Calculated properties

At the MS-B86bl level, CBrAs (No. 160) shows a calculated band gap of 3.35 eV.
According to WC, NiCu3Al (No. 107) has a calculated band gap of 0.00 eV.